DFT results

An O atom (bonded to 3 In at 2.06 to 2.18 Å) (the higher in coupling of 2 such) in In-Zn-O in the amorphous phase (In:Zn at. ratio 5:1) (defect-free, quenched sample 2) was studied in LAK on r²SCAN geometries (remark: such values missed their lab check; a learned potential made the glass), where its oxygen-17 quadrupolar coupling C_Q equals 4.61 MHz.

Within r²SCAN, an O atom (bonded to 2 In and 1 Ga; 2.77 Å from the defect) at interstitial H (charge -1; as a hydroxyl; nearest metals In at 2.6 Å, In at 2.6 Å, Zn at 2.7 Å, Zn at 2.8 Å and Zn at 3.0 Å) in amorphous indium gallium zinc oxide with an atomic ratio of In:Ga:Zn = 2:1:2 (remark: such values missed their lab check; a learned potential made the glass; it may ionize in a larger cell; metals trap two of the electrons, and in HSE06 such forms are almost never as stable as charge +1; includes a lasting rearrangement of the glass) is found to have an oxygen-17 quadrupolar coupling C_Q of 5.88 MHz and a quadrupolar asymmetry parameter ηQ of 0.11.

Within r²SCAN, an O atom (bonded to 3 In and 1 Zn; 3.37 Å from the defect) at an O vacancy holding one H (charge -1; as H on metal; the missing O was bonded to 2 In and 1 Zn; nearest metals In at 1.6 Å, In at 1.8 Å, Zn at 2.2 Å, Zn at 2.6 Å and In at 3.4 Å) in amorphous InGaZnO4 of low density (5.24 g/cm³) (remark: such values missed their lab check; a learned potential made the glass; metals trap two of the electrons, and in HSE06 such forms are almost never as stable as charge +1; the sign means little, as η is near 1) is found to have an oxygen-17 quadrupolar coupling C_Q of -3.48 MHz and a quadrupolar asymmetry parameter ηQ of 0.96.

An O atom (bonded to 1 In, 2 Ga and 1 Zn; 2.89 Å from the defect) at an O vacancy (charge 0; the missing O was bonded to 1 Ga and 2 Zn; nearest metals Zn at 1.6 Å, Ga at 1.6 Å, Zn at 2.2 Å, Zn at 2.6 Å and Ga at 3.3 Å) in amorphous indium gallium zinc oxide with an atomic ratio of In:Ga:Zn = 1:3:6 was studied in r²SCAN (remark: such values missed their lab check; a learned potential made the glass), where its oxygen-17 quadrupolar coupling C_Q equals 3.67 MHz and its quadrupolar asymmetry parameter ηQ equals 0.79.

Within LAK on r²SCAN geometries, an O atom (bonded to 2 In and 1 Ga at 1.81 to 2.27 Å) in amorphous In-Ga oxide (In:Ga = 2:1) (defect-free, quenched sample 2) (remark: such values missed their lab check; a learned potential made the glass) is found to have an oxygen-17 quadrupolar coupling C_Q of 2.22 MHz.

Within LAK on r²SCAN geometries, an O atom (bonded to 2 In, 1 Ga and 1 Zn at 1.87 to 2.46 Å) in amorphous indium gallium zinc oxide with an atomic ratio of In:Ga:Zn = 10:1:1 (defect-free, quenched sample 1) (remark: such values missed their lab check; a learned potential made the glass) is found to have an oxygen-17 quadrupolar coupling C_Q of 3.25 MHz.

An O atom (bonded to 3 In and 1 Ga; 3.23 Å from the defect) at interstitial H (charge -1; as a hydroxyl; nearest metals In at 2.6 Å, In at 2.6 Å, In at 2.7 Å, Ga at 2.8 Å and Ga at 2.9 Å) in In-Ga-O in the amorphous phase (In:Ga at. ratio 3:1) was studied in LAK on r²SCAN geometries (remark: such values missed their lab check; a learned potential made the glass; it may ionize in a larger cell; metals trap two of the electrons, and in HSE06 such forms are almost never as stable as charge +1), where its oxygen-17 quadrupolar coupling C_Q equals 3.55 MHz.

An O atom (bonded to 2 In, 1 Ga and 1 Zn at 1.89 to 2.42 Å) in amorphous indium gallium zinc oxide with an atomic ratio of In:Ga:Zn = 5:1:3 (defect-free, quenched sample 4) was studied in HSE06 on r²SCAN geometries (remark: such values missed their lab check; a learned potential made the glass), where its oxygen-17 quadrupolar coupling C_Q equals 4.02 MHz.

Within r²SCAN, an O atom (bonded to 2 Ga and 2 Zn; 3.19 Å from the defect) at interstitial H (charge +1; as a hydroxyl; nearest metals Zn at 2.4 Å, Ga at 2.6 Å, Ga at 2.6 Å, Zn at 2.8 Å and Zn at 2.8 Å) in Ga-Zn-O in the amorphous phase (Ga:Zn at. ratio 5:1) (remark: such values missed their lab check; a learned potential made the glass) is found to have an oxygen-17 quadrupolar coupling C_Q of 3.50 MHz and a quadrupolar asymmetry parameter ηQ of 0.62.

Within HSE06 on r²SCAN geometries, an O atom (bonded to 2 In and 1 Zn; 3.22 Å from the defect) at an O vacancy (charge 0; the missing O was bonded to 1 In, 1 Ga and 1 Zn; nearest metals In at 1.4 Å, Zn at 1.9 Å, Zn at 2.7 Å, Ga at 3.1 Å and In at 3.4 Å) in amorphous indium gallium zinc oxide with an atomic ratio of In:Ga:Zn = 4:2:3 (remark: such values missed their lab check; a learned potential made the glass) is found to have an oxygen-17 quadrupolar coupling C_Q of -3.25 MHz.

Within HSE06 on r²SCAN geometries, an O atom (bonded to 2 Ga and 1 Zn; 3.45 Å from the defect) at an O vacancy holding two H (charge 0; as two H on metals; the missing O was bonded to 2 Ga and 1 Zn; nearest metals Ga at 1.8 Å, Zn at 1.9 Å, Ga at 2.2 Å, Zn at 3.2 Å and Ga at 3.2 Å) in Ga-Zn-O in the amorphous phase (Ga:Zn at. ratio 1:1) (remark: such values missed their lab check; a learned potential made the glass) is found to have an oxygen-17 quadrupolar coupling C_Q of 6.19 MHz.

Within HSE06 on r²SCAN geometries, an O atom (bonded to 3 In; 2.80 Å from the defect) at interstitial H (charge +1; as a hydroxyl; nearest metals Ga at 2.4 Å, Ga at 2.5 Å, Ga at 2.6 Å, Ga at 2.6 Å and In at 2.7 Å) in amorphous indium gallium zinc oxide with an atomic ratio of In:Ga:Zn = 1:4:1 (remark: such values missed their lab check; a learned potential made the glass) is found to have an oxygen-17 quadrupolar coupling C_Q of 6.48 MHz.

An O atom (bonded to 2 Ga and 1 Zn; 2.49 Å from the defect) at an O vacancy holding one H (charge -1; as H on metal; the missing O was bonded to 2 Ga and 1 Zn; nearest metals Zn at 1.2 Å, Ga at 1.8 Å, Ga at 2.2 Å, Zn at 3.1 Å and Zn at 3.6 Å) in amorphous In-Ga-Zn oxide (In:Ga:Zn = 1:3:2) was studied in r²SCAN (remark: such values missed their lab check; a learned potential made the glass; metals trap two of the electrons, and in HSE06 such forms are almost never as stable as charge +1; includes a lasting rearrangement of the glass), where its oxygen-17 quadrupolar coupling C_Q equals 5.94 MHz and its quadrupolar asymmetry parameter ηQ equals 0.39.

Within LAK on r²SCAN geometries, an O atom (bonded to 3 In and 1 Zn; 3.20 Å from the defect) at interstitial H (charge -1; as a hydroxyl; nearest metals In at 2.4 Å, In at 2.4 Å, In at 2.5 Å, In at 2.9 Å and Ga at 3.0 Å) in amorphous In-Ga-Zn oxide (In:Ga:Zn = 4:1:1) (remark: such values missed their lab check; a learned potential made the glass; metals trap two of the electrons, and in HSE06 such forms are almost never as stable as charge +1; includes a lasting rearrangement of the glass) is found to have an oxygen-17 quadrupolar coupling C_Q of 2.05 MHz.

Within LAK on r²SCAN geometries, an O atom (bonded to 2 In and 2 Zn; 2.69 Å from the defect) at an O vacancy holding two H (charge 0; as two H on metals; the missing O was bonded to 4 In; nearest metals In at 2.3 Å, In at 2.6 Å, In at 2.6 Å, In at 2.8 Å and Zn at 3.0 Å) in In-Zn-O in the amorphous phase (In:Zn at. ratio 1:2) (remark: such values missed their lab check; a learned potential made the glass) is found to have an oxygen-17 quadrupolar coupling C_Q of 3.29 MHz.

An O atom (bonded to 2 In and 1 Ga at 1.84 to 2.12 Å) in amorphous indium gallium zinc oxide with an atomic ratio of In:Ga:Zn = 2:1:1 (defect-free, quenched sample 3) was studied in LAK on r²SCAN geometries (remark: such values missed their lab check; a learned potential made the glass), where its oxygen-17 quadrupolar coupling C_Q equals 4.42 MHz.

An O atom (bonded to 1 In, 1 Ga and 1 Zn; 2.85 Å from the defect) at interstitial H (charge -1; as H on metal; nearest metals Ga at 1.7 Å, Zn at 1.7 Å, In at 3.0 Å, Ga at 3.0 Å and In at 3.2 Å) in amorphous In-Ga-Zn oxide (In:Ga:Zn = 2:2:1) was studied in LAK on r²SCAN geometries (remark: such values missed their lab check; a learned potential made the glass; usually not the lowest form at this charge; includes a lasting rearrangement of the glass; the sign means little, as η is near 1), where its oxygen-17 quadrupolar coupling C_Q equals -4.67 MHz.

An O atom (bonded to 3 In and 1 Zn; to 3 In without the defect; 2.90 Å from the defect) at an O vacancy (charge 0; the missing O was bonded to 3 In and 1 Ga; nearest metals In at 1.4 Å, Ga at 2.1 Å, In at 2.3 Å, In at 2.6 Å and Zn at 3.3 Å) in amorphous indium gallium zinc oxide with an atomic ratio of In:Ga:Zn = 3:2:1 was studied in HSE06 on r²SCAN geometries (remark: such values missed their lab check; a learned potential made the glass; it may ionize in a larger cell; the sign means little, as η is near 1), where its oxygen-17 quadrupolar coupling C_Q equals 3.04 MHz.

Within HSE06 on r²SCAN geometries, an O atom (bonded to 3 In; 3.98 Å from the defect) at interstitial H (charge -1; as a hydroxyl; nearest metals In at 2.7 Å, In at 2.8 Å, In at 2.9 Å, In at 3.0 Å and In at 3.1 Å) in In2O3 (amorphous) (remark: such values missed their lab check; a learned potential made the glass; it may ionize in a larger cell; metals trap two of the electrons, and in HSE06 such forms are almost never as stable as charge +1) is found to have an oxygen-17 quadrupolar coupling C_Q of 5.69 MHz.

Within HSE06 on r²SCAN geometries, an O atom (bonded to 2 In and 2 Zn at 1.88 to 2.26 Å) in amorphous indium gallium zinc oxide with an atomic ratio of In:Ga:Zn = 3:1:1 (defect-free, quenched sample 3) (remark: such values missed their lab check; a learned potential made the glass) is found to have an oxygen-17 quadrupolar coupling C_Q of 2.38 MHz.

An O atom (bonded to 1 In and 3 Ga; to 3 Ga without the defect; 2.43 Å from the defect) at an O vacancy holding one H (charge -1; as H on metal; the missing O was bonded to 4 Ga; nearest metals Ga at 1.7 Å, Ga at 2.0 Å, Ga at 2.2 Å, Ga at 2.2 Å and Ga at 3.3 Å) in In-Ga-O in the amorphous phase (In:Ga at. ratio 1:2) was studied in LAK on r²SCAN geometries (remark: such values missed their lab check; a learned potential made the glass; it may ionize in a larger cell; metals trap two of the electrons, and in HSE06 such forms are almost never as stable as charge +1), where its oxygen-17 quadrupolar coupling C_Q equals 4.16 MHz.

An O atom (bonded to 2 In and 1 Ga; to 2 In and 2 Ga without the defect; 2.64 Å from the defect) at an O vacancy (charge 0; the missing O was bonded to 4 In; nearest metals In at 1.7 Å, In at 2.1 Å, In at 2.5 Å, In at 2.6 Å and Ga at 3.8 Å) in In-Ga-O in the amorphous phase (In:Ga at. ratio 1:1) was studied in HSE06 on r²SCAN geometries (remark: such values missed their lab check; a learned potential made the glass; includes a lasting rearrangement of the glass; the sign means little, as η is near 1), where its oxygen-17 quadrupolar coupling C_Q equals 1.42 MHz.

Within HSE06 on r²SCAN geometries, an O atom (bonded to 2 In and 2 Zn; 3.67 Å from the defect) at interstitial H (charge -1; as H on metal; nearest metals Zn at 1.6 Å, In at 2.1 Å, In at 3.1 Å, In at 3.6 Å and Zn at 3.6 Å) in In-Zn-O in the amorphous phase (In:Zn at. ratio 2:1) (remark: such values missed their lab check; a learned potential made the glass; usually not the lowest form at this charge) is found to have an oxygen-17 quadrupolar coupling C_Q of 2.86 MHz.

Within r²SCAN with semicore states, an O atom (bonded to 2 In and 2 Zn at 1.99 to 2.29 Å) in amorphous indium gallium zinc oxide with an atomic ratio of In:Ga:Zn = 5:1:6 (defect-free, quenched sample 1) (remark: such values missed their lab check; a learned potential made the glass) is found to have an oxygen-17 quadrupolar coupling C_Q of -2.67 MHz.